1. amorphous In-Ga-Zn oxide (In:Ga:Zn = 4:2:3), H atom (of a hydroxyl; nearest O at 0.970 and 2.21 Å; its O has Zn at 2.01 Å (which has 4 O), Zn at 2.26 Å (5 O), In at 2.32 Å (6 O)) at interstitial H (charge -1; as a hydroxyl; nearest metals Zn at 2.3 Å, Zn at 2.5 Å, Zn at 2.7 Å, In at 2.7 Å and In at 2.8 Å): HSE06 on r²SCAN geometries (remark: such values missed their lab check, which had only other elements; a learned potential made the glass; it may ionize in a larger cell; metals trap two of the electrons, and in HSE06 such forms are almost never as stable as charge +1) ²H quadrupole coupling constant C_Q 0.292 MHz, η (EFG) 0.08
2. a-In-Zn-O (cation ratio In:Zn = 1:3), H atom (of a hydroxyl; nearest O at 0.989 and 2.51 Å; its O has Zn at 2.05 Å (which has 4 O), In at 2.21 Å (6 O), Zn at 2.25 Å (5 O)) at interstitial H (charge -1; as a hydroxyl; nearest metals Zn at 2.0 Å, Zn at 2.2 Å, Zn at 2.6 Å, In at 2.6 Å and Zn at 2.7 Å): HSE06 on r²SCAN geometries (remark: such values missed their lab check, which had only other elements; a learned potential made the glass; it may ionize in a larger cell; metals trap two of the electrons, and in HSE06 such forms are almost never as stable as charge +1) ²H quadrupole coupling constant C_Q 0.232 MHz, η (EFG) 0.07
3. amorphous InGaZnO4 of low density (5.24 g/cm³), H atom (of a hydroxyl; nearest O at 0.976 and 2.00 Å; its O has Zn at 2.08 Å (which has 4 O), In at 2.21 Å (6 O), In at 2.47 Å (6 O)) at an O vacancy holding two H (charge +2; as one H on metal and a hydroxyl; the missing O was bonded to 1 In, 1 Ga and 1 Zn; nearest metals Ga at 1.6 Å, Zn at 2.0 Å, Zn at 3.0 Å, In at 3.0 Å and In at 3.6 Å): LAK on r²SCAN geometries (remark: such values missed their lab check, which had only other elements; a learned potential made the glass) ²H quadrupole coupling constant C_Q 0.266 MHz, η (EFG) 0.05
4. a-In-Ga-O (cation ratio In:Ga = 3:1), H atom (of a hydroxyl; nearest O at 1.002 and 1.61 Å; its O has In at 2.14 Å (which has 5 O), In at 2.21 Å (5 O), In at 2.54 Å (6 O)) at interstitial H (charge -1; as a hydroxyl; nearest metals In at 2.4 Å, In at 2.5 Å, In at 2.6 Å, Ga at 2.9 Å and In at 2.9 Å): HSE06 on r²SCAN geometries (remark: such values missed their lab check, which had only other elements; a learned potential made the glass; it may ionize in a larger cell; metals trap two of the electrons, and in HSE06 such forms are almost never as stable as charge +1) ²H quadrupole coupling constant C_Q 0.184 MHz, η (EFG) 0.10
5. a-In-Ga-O (cation ratio In:Ga = 1:2), H atom (neighbours In at 1.77 Å (which has 5 O), In at 2.10 Å (5 O); nearest O at 2.48 and 2.65 Å) at an O vacancy holding one H (charge -1; as H on metal; the missing O was bonded to 4 In; nearest metals In at 2.0 Å, In at 2.1 Å, In at 2.2 Å, In at 2.8 Å and Ga at 3.3 Å): HSE06 on r²SCAN geometries (remark: such values missed their lab check, which had only other elements; a learned potential made the glass; metals trap two of the electrons, and in HSE06 such forms are almost never as stable as charge +1) ²H quadrupole coupling constant C_Q 0.056 MHz, η (EFG) 0.41
6. amorphous In-Ga-Zn-O (In:Ga:Zn = 1:1:4), H atom (of a hydroxyl; nearest O at 1.004 and 1.72 Å; its O has Ga at 1.92 Å (which has 4 O), Zn at 2.09 Å (4 O), Zn at 2.14 Å (4 O)) at interstitial H (charge +1; as a hydroxyl; nearest metals Ga at 2.5 Å, Zn at 2.5 Å, Zn at 2.5 Å, Zn at 2.6 Å and Zn at 2.9 Å): LAK on r²SCAN geometries (remark: such values missed their lab check, which had only other elements; a learned potential made the glass) ²H quadrupole coupling constant C_Q 0.185 MHz, η (EFG) 0.02
7. amorphous In-Ga-Zn-O (In:Ga:Zn = 5:1:6), H atom (neighbours Zn at 1.66 Å (which has 3 O), Zn at 1.72 Å (3 O); nearest O at 2.71 and 2.72 Å) at interstitial H (charge -1; as H on metal; nearest metals Zn at 1.7 Å, Zn at 1.7 Å, Ga at 2.8 Å, Zn at 3.0 Å and In at 3.1 Å): r2SCAN (remark: such values missed their lab check, which had only other elements; a learned potential made the glass; usually not the lowest form at this charge) ²H quadrupole coupling constant C_Q 0.059 MHz, η (EFG) 0.39
8. amorphous In-Ga-Zn oxide (In:Ga:Zn = 3:1:2), H atom (neighbours Zn at 1.63 Å (which has 3 O), Zn at 1.67 Å (3 O); nearest O at 2.60 and 2.72 Å) at interstitial H (charge -1; as H on metal; nearest metals Zn at 1.6 Å, Zn at 1.7 Å, Ga at 3.1 Å, In at 3.3 Å and In at 3.3 Å): HSE06 on r²SCAN geometries (remark: such values missed their lab check, which had only other elements; a learned potential made the glass; usually not the lowest form at this charge) ²H quadrupole coupling constant C_Q 0.064 MHz, η (EFG) 0.54
9. amorphous In-Ga-Zn-O (In:Ga:Zn = 3:1:1), H atom (of a hydroxyl; nearest O at 1.009 and 1.69 Å; its O has In at 2.20 Å (which has 5 O), In at 2.21 Å (6 O), In at 2.38 Å (6 O)) at interstitial H (charge +1; as a hydroxyl; nearest metals In at 2.6 Å, In at 2.6 Å, In at 2.8 Å, In at 2.9 Å and In at 3.1 Å): HSE06 on r²SCAN geometries (remark: such values missed their lab check, which had only other elements; a learned potential made the glass) ²H quadrupole coupling constant C_Q 0.178 MHz, η (EFG) 0.03
10. a-In-Zn-O (cation ratio In:Zn = 1:2), H atom (neighbours Zn at 1.69 Å (which has 3 O), In at 1.87 Å (4 O); nearest O at 2.77 and 2.78 Å) at an O vacancy holding two H (charge +2; as one H on metal and a hydroxyl; the missing O was bonded to 2 In and 2 Zn; nearest metals Zn at 2.0 Å, In at 2.1 Å, In at 2.6 Å, Zn at 3.0 Å and Zn at 3.0 Å): HSE06 on r²SCAN geometries (remark: such values missed their lab check, which had only other elements; a learned potential made the glass) ²H quadrupole coupling constant C_Q 0.060 MHz, η (EFG) 0.37
11. amorphous In-Ga-Zn-O (In:Ga:Zn = 1:3:6), H atom (of a hydroxyl; nearest O at 0.969 and 2.17 Å; its O has Ga at 1.89 Å (which has 4 O), Zn at 2.00 Å (4 O)) at interstitial H (charge +1; as a hydroxyl; nearest metals Ga at 2.4 Å, Zn at 2.4 Å, Ga at 2.6 Å, In at 2.9 Å and Ga at 3.1 Å): r2SCAN (remark: such values missed their lab check, which had only other elements; a learned potential made the glass) ²H quadrupole coupling constant C_Q 0.283 MHz, η (EFG) 0.06
12. amorphous In-Ga-Zn-O (In:Ga:Zn = 10:1:1), H atom (neighbours In at 1.87 Å (which has 5 O), In at 2.19 Å (5 O); nearest O at 2.41 and 2.63 Å) at interstitial H (charge -1; as H on metal; nearest metals In at 1.9 Å, In at 2.2 Å, In at 2.6 Å, In at 3.2 Å and In at 3.3 Å): r2SCAN (remark: such values missed their lab check, which had only other elements; a learned potential made the glass; usually not the lowest form at this charge) ²H quadrupole coupling constant C_Q 0.033 MHz, η (EFG) 0.31
13. Ga₂O₃ in the amorphous phase, H atom (neighbours Ga at 1.57 Å (which has 3 O), Ga at 2.17 Å (4 O); nearest O at 2.40 and 2.50 Å) at interstitial H (charge -1; as H on metal; nearest metals Ga at 1.6 Å, Ga at 2.2 Å, Ga at 2.5 Å, Ga at 2.6 Å and Ga at 3.2 Å): LAK on r²SCAN geometries (remark: such values missed their lab check, which had only other elements; a learned potential made the glass; usually not the lowest form at this charge; includes a lasting rearrangement of the glass) ²H quadrupole coupling constant C_Q 0.077 MHz, η (EFG) 0.22
14. amorphous In-Ga oxide (In:Ga = 1:1), H atom (of a hydroxyl; nearest O at 0.983 and 1.80 Å; its O has Ga at 1.95 Å (which has 5 O), In at 2.37 Å (4 O), In at 2.39 Å (6 O)) at interstitial H (charge -1; as a hydroxyl; nearest metals Ga at 2.5 Å, In at 2.7 Å, Ga at 2.8 Å, In at 3.1 Å and Ga at 3.3 Å): r2SCAN (remark: such values missed their lab check, which had only other elements; a learned potential made the glass; it may ionize in a larger cell; metals trap two of the electrons, and in HSE06 such forms are almost never as stable as charge +1; includes a lasting rearrangement of the glass) ²H quadrupole coupling constant C_Q 0.240 MHz, η (EFG) 0.03
15. amorphous In-Ga-Zn-O (In:Ga:Zn = 1:3:2), H atom (neighbours Zn at 1.78 Å (which has 4 O), In at 1.91 Å (5 O); nearest O at 2.45 and 2.58 Å) at interstitial H (charge -1; as H on metal; nearest metals Zn at 1.8 Å, In at 1.9 Å, Ga at 2.7 Å, In at 3.2 Å and Ga at 3.2 Å): LAK on r²SCAN geometries (remark: such values missed their lab check, which had only other elements; a learned potential made the glass; usually not the lowest form at this charge) ²H quadrupole coupling constant C_Q 0.037 MHz, η (EFG) 0.66
16. a-Ga-Zn-O (cation ratio Ga:Zn = 1:5), H atom (of a hydroxyl; nearest O at 0.972 and 2.16 Å; its O has Zn at 2.00 Å (which has 4 O), Zn at 2.11 Å (4 O), Zn at 2.14 Å (4 O)) at interstitial H (charge +1; as a hydroxyl; nearest metals Zn at 2.4 Å, Zn at 2.5 Å, Zn at 2.5 Å, Zn at 2.6 Å and Zn at 2.6 Å): r2SCAN (remark: such values missed their lab check, which had only other elements; a learned potential made the glass) ²H quadrupole coupling constant C_Q 0.280 MHz, η (EFG) 0.02
17. amorphous In-Ga-Zn oxide (In:Ga:Zn = 2:1:1), H atom (of a hydroxyl; nearest O at 0.977 and 2.16 Å; its O has In at 2.20 Å (which has 5 O), Zn at 2.27 Å (4 O), In at 2.49 Å (6 O)) at interstitial H (charge +1; as a hydroxyl; nearest metals Zn at 2.6 Å, In at 2.6 Å, In at 2.6 Å, Zn at 3.0 Å and Ga at 3.0 Å): HSE06 on r²SCAN geometries (remark: such values missed their lab check, which had only other elements; a learned potential made the glass) ²H quadrupole coupling constant C_Q 0.269 MHz, η (EFG) 0.08
18. a-In-Zn-O (cation ratio In:Zn = 5:1), H atom (neighbours Zn at 1.85 Å (which has 3 O), In at 1.87 Å (5 O); nearest O at 2.60 and 2.68 Å; H at 2.28 Å) at an O vacancy holding two H (charge 0; as two H on metals; the missing O was bonded to 4 In and 1 Zn; nearest metals Zn at 1.7 Å, In at 2.4 Å, In at 2.6 Å, In at 2.7 Å and In at 2.7 Å): LAK on r²SCAN geometries (remark: such values missed their lab check, which had only other elements; a learned potential made the glass) ²H quadrupole coupling constant C_Q 0.039 MHz, η (EFG) 0.60
19. amorphous In-Ga-Zn-O (In:Ga:Zn = 1:1:2), H atom (of a hydroxyl; nearest O at 0.979 and 1.78 Å; its O has Zn at 1.96 Å (which has 4 O), In at 2.13 Å (5 O)) at interstitial H (charge +1; as a hydroxyl; nearest metals Zn at 2.3 Å, In at 2.5 Å, Zn at 2.6 Å, In at 2.7 Å and Zn at 3.2 Å): HSE06 on r²SCAN geometries (remark: such values missed their lab check, which had only other elements; a learned potential made the glass) ²H quadrupole coupling constant C_Q 0.248 MHz, η (EFG) 0.10
20. amorphous In-Ga-Zn oxide (In:Ga:Zn = 2:1:2), H atom (of a hydroxyl; nearest O at 0.976 and 2.31 Å; its O has Zn at 2.03 Å (which has 5 O), Zn at 2.10 Å (4 O), In at 2.23 Å (5 O)) at interstitial H (charge +1; as a hydroxyl; nearest metals Zn at 2.5 Å, Zn at 2.6 Å, In at 2.8 Å, Zn at 2.9 Å and Zn at 3.0 Å): HSE06 on r²SCAN geometries (remark: such values missed their lab check, which had only other elements; a learned potential made the glass) ²H quadrupole coupling constant C_Q 0.271 MHz, η (EFG) 0.02
21. amorphous In-Ga-Zn oxide (In:Ga:Zn = 2:2:1), H atom (of a hydroxyl; nearest O at 0.980 and 2.03 Å; its O has Ga at 1.93 Å (which has 4 O), Zn at 2.05 Å (4 O), In at 2.24 Å (6 O)) at interstitial H (charge +1; as a hydroxyl; nearest metals Ga at 2.4 Å, Zn at 2.6 Å, In at 2.7 Å, Ga at 2.8 Å and In at 2.9 Å): r2SCAN (remark: such values missed their lab check, which had only other elements; a learned potential made the glass) ²H quadrupole coupling constant C_Q 0.250 MHz, η (EFG) 0.02
22. amorphous In-Ga-Zn-O (In:Ga:Zn = 1:2:1), H atom (neighbours Ga at 1.55 Å (which has 3 O); nearest O at 2.57 and 2.66 Å) at an O vacancy holding two H (charge 0; as two H on metals; the missing O was bonded to 1 In, 2 Ga and 1 Zn; nearest metals Ga at 1.8 Å, Ga at 2.1 Å, In at 2.1 Å, Zn at 2.6 Å and Zn at 3.6 Å): r2SCAN (remark: such values missed their lab check, which had only other elements; a learned potential made the glass) ²H quadrupole coupling constant C_Q 0.079 MHz, η (EFG) 0.02
23. amorphous In-Ga-Zn-O (In:Ga:Zn = 4:1:1), H atom (of a hydroxyl; nearest O at 0.974 and 2.45 Å; its O has In at 2.20 Å (which has 6 O), Zn at 2.23 Å (4 O), In at 2.33 Å (6 O)) at interstitial H (charge +1; as a hydroxyl; nearest metals In at 2.6 Å, Zn at 2.6 Å, In at 2.7 Å, In at 2.8 Å and Ga at 3.2 Å): LAK on r²SCAN geometries (remark: such values missed their lab check, which had only other elements; a learned potential made the glass) ²H quadrupole coupling constant C_Q 0.281 MHz, η (EFG) 0.01
24. amorphous Ga-Zn oxide (Ga:Zn = 1:2), H atom (neighbours Ga at 1.62 Å (which has 4 O), Zn at 1.69 Å (2 O); nearest O at 2.42 and 2.52 Å) at an O vacancy holding two H (charge 0; as two H on metals; the missing O was bonded to 1 Ga and 3 Zn; nearest metals Zn at 1.6 Å, Ga at 1.9 Å, Zn at 1.9 Å, Zn at 3.0 Å and Zn at 3.2 Å): r2SCAN (remark: such values missed their lab check, which had only other elements; a learned potential made the glass) ²H quadrupole coupling constant C_Q 0.100 MHz, η (EFG) 0.10